First-principles data

Formula, Symmetry, Case, Functional, Lowest optical phonon at the zone centre (negative if imaginary) [cm⁻¹]
trigonal C2SiTi, P3m1, +0.8% (11-20) biaxial strain, MACE-MPA-0 (machine-learned potential), 186.5